Calculated properties

Crystal	Symmetry	System	Theory	Remark	¹⁷⁷Hf principal hyperfine coupling constant (smallest in magnitude) [MHz]	¹⁷⁷Hf A-tensor eigenvalue of intermediate magnitude [MHz]	Hafnium-177 hyperfine interaction tensor eigenvalue farthest from zero [MHz]
monoclinic HfO2	P21/c	Ba on Hf's site next to a vacancy of O, charge +1, spin 1/2, on the O site with 3 Hf at a mean 2.08 Å, about C1 symmetry, nucleus: Hf with 7 O at 2.06 to 2.25 Å, 3.39 Å from the atom with the most spin	HSE	this charge is never the stable one; the isotropic part lacks core polarization	-5.43	-5.57	-5.88